monoclinic ZrO2(-111), hydroxylated (4.5 bridging OH per nm²), reaction Ru(tmm)(CO)3 → Ru(tmm)(CO)2* + CO (Ru(tmm)(CO)3 = tricarbonyl(trimethylenemethane)ruthenium), 1.33 nm² cell by r2SCAN+rVV10 -> dTS(Ru–O) of the bond formed in the reaction 2.69 Å, Ru–C separation at the saddle point for the bond that breaks 2.57 Å, lower bound on the imaginary frequency along the reaction coordinate at the transition state 133 cm^-1
the fcc Cu(111) / C40 TaSi2(0001) junction, listed from the bottom up, matched at 13:4 surface cells, strained by up to 2.4%, each crystal's close-packed rows turned from the last one's by 14° by PBEsol (remark: the same calculation in r2SCAN missed its lab check; an idealized interface) -> Wa for TaSi2 over Cu 3.08 J/m²
a-HfO2 (6.7 OH/nm²), C atom (in C8H25N4Zr; bonded to 3 H and N; one of 8 alike) of reacted Zr(NMe2)4 (turned into C8H25N4Zr (with H from the slab, on Hf and O)), coverage 0.84 per nm² by r2SCAN+rVV10 (remark: one small patch, and a learned potential made the glass; other products may be lower) -> min. C-H bond distance 1.09 Å, longest C–H bond length 1.10 Å, r(C-N) 1.45 Å, height h above the top non-H atom of the adsorbate-free slab 2.9 Å
an isolated pair of neutral H and Pb atoms, lowest electronic state found, spin-unrestricted by scalar-relativistic r2SCAN -> ⟨S²⟩ value at R = 0.07 Å 3.75, ⟨S²⟩ value at R = 0.1 Å 3.75, ⟨S²⟩ value at R = 0.125 Å 3.75, ⟨S²⟩ value at R = 0.15 Å 3.75, ⟨S²⟩ value at R = 0.2 Å 3.75, ⟨S²⟩ value at R = 0.25 Å 3.75
interstitial Hf in amorphous Ta36Si14N50, relaxed from the largest voids, mean over sites by RPBE on r2SCAN geometries (remark: the same calculation in r2SCAN missed its lab check; a learned potential made the glass; the glass settled further at some sites; single hops understate the barrier to diffusion) -> min Em (single hop) 2.55 eV, E_sol at the TS of the minimum-barrier hop (vs. bulk Hf) 0.88 eV
WSi2 [I4/mmm], C11b structure, in tension along [100], other stresses relaxed by r2SCAN (remark: past the first instability in r2SCAN) -> minimum acoustic wave modulus ρv_min² (15% strain in tension) 25.7 GPa
bare cubic TaN(100), distorted, surface Ta atom (bonded to 5 N, and to F of the adsorbate; 0.5 Å below the adsorbate-free surface's top heavy atom; one of 3 alike) beside reacted hexafluorobutadiene (split into C4F2 (on N and Ta) and 4 × F (on Ta)), coverage 0.65 per nm² by PBEsol ΔSCF on r2SCAN+rVV10 geometries (remark: its lab check passed, but had no case like this; the thin slab distorts; the surface is metastable, as it has a lower form; the slab is probably too thin, so it may be 0.4 eV off; its calibration, in a metal, may not carry over; other products may be lower) -> BE(Ta 4f7/2) relative to the Fermi edge with single-line experimental calibration 24.02 eV
bare Al(111), C atom (in CO; bonded to O, and to Al of the surface) of the adsorbed product of the step Ru(dmbd)(CO)3 → Ru(dmbd)(CO)2* + CO* (dmbd = 2,3-dimethylbutadiene), coverage 0.91 per nm² by PBEsol ΔSCF on r2SCAN+rVV10 geometries (remark: its lab check passed, but had no case like this; the product may have lower forms) -> BE(C 1s) relative to the Fermi edge with single-line experimental calibration 285.75 eV
reaction Ru(CH2CHCHCH2)(PhEt)* + O* → Ru(CH2CHCHCH2)* + cyclo[C(CH2CH3)CH(O)CHCHCHCH]* on Ru(10-11), PhEt: ethylbenzene by harmonic transition-state theory on optB88-vdW//rev-vdW-DF2 (remark: the same calculation in rev-vdW-DF2 missed its lab check on barriers; a lower path, on which other bonds change too, may exist; further bonds break past the saddle) -> log₁₀(k1/s⁻¹), forward step, per site with θ = 1 for each adsorbed reactant, T = 200 °C -22.0, log₁₀(k1/s⁻¹), forward step, per site with θ = 1 for each adsorbed reactant, T = 300 °C -15.6, log₁₀(k1/s⁻¹), forward step, per site with θ = 1 for each adsorbed reactant, T = 400 °C -11.1, log₁₀(k_−1/s⁻¹), reverse step, per site with θ = 1 for each reacting adsorbate, T = 300 °C -7.6
Cu2O(100) with 5.6 bridging OH/nm² (model of native copper oxide), reaction SiMe3(NMe2) → SiMe3* + NMe2* (with further changes of bonds; SiMe3(NMe2) = (dimethylamino)trimethylsilane), 1.43 nm² cell by optB88-vdW//r2SCAN+rVV10 (remark: not checked against measurements; other bonds change too) -> reaction energy from the separated reactants to the adsorbed products -1.39 eV
Ta at the coincidence interface of Rh(111) with Al-terminated α-Al2O3(0001), most stable site, one solute atom per 0.75 nm², matched at 3:1 surface cells, rotated by 30°, Al2O3 strained by -2.2% and -2.2% by r2SCAN (remark: an idealized interface, with no sites tried inside the Al2O3; the host has moments that may be an artifact) -> distance from the Ta solute to the nearest Rh atom 2.64 Å, Voronoi atomic volume of segregated Ta 13.6 Å³
hydrogenated amorphous silicon carbonitride (SiCN:H) with 39% H (modelled as Si36N22C28H54), reaction Si-H + CH3OH → Si-OCH3 + H2 of one molecule with one Si-H bond, at one 1.49 Å bond picked for a low transition state, with the attacked Si bonded to 1 H, 2 N and 1 C, and the leaving H to 1 Si, with the molecule beside it, before it reacts by r2SCAN+rVV10 (remark: the glass is a bond-switching model) -> interatomic distance from the attacked Si center to the leaving-group H 1.49 Å, r(Si_attacked–O_molecule) 3.87 Å, distance d(O–H) between the molecule's O and the H being transferred 0.97 Å, H–H distance between the leaving and transferred atoms 1.86 Å
aqueous cleavage of the Si-O bond of Si(OSi(OH)3)2F-OSi(OH)3 (a cluster model of SiO2) by OH⁻, 3 further explicit waters, etchant at 1 mol/L, associative path by ωB97M-V/C-PCM//B3LYP-D4 (remark: this method missed its lab check; the change with temperature is unreliable) -> log10 of the Eyring rate constant per bond (s⁻¹) at 80 °C and 1 M etchant 3.9
aqueous [Ga(CN)(H2O)5]²⁺, octahedral, singlet, ligand bound by 1 C; ligand, in any protonation state: cyanide by B3LYP-D4/C-PCM with no outer waters -> O-H bond distance (most positive H) 0.974 Å, zero-point vibrational energy (ZPVE) 353.7 kJ mol⁻¹, number of atoms directly bonded to the gallium atom 6
H-covered Si(110), reaction SnCl4(g) + H* → SnCl3* + HCl(g) (exchange with a surface group; the two bonds swap partners) at a surface Si atom, 1.25 nm² cell by RPBE//r2SCAN+rVV10 (remark: not checked against measurements) -> barrier height referenced to the adsorbed state 2.22 eV, ETS relative to separated reactants 2.41 eV, reverse barrier height with respect to the products in their adsorbed state 1.99 eV, maximum uphill energy along the full pathway through desorption, from any state to any later one 2.41 eV
zinc-blende InP [F-43m], fluorine interstitial defect (F_{i}) by r2SCAN+rVV10 with HSE06 band edges (remark: a lower state may be missing) -> highest stable defect charge state 1 e, minimum stable charge state -1 e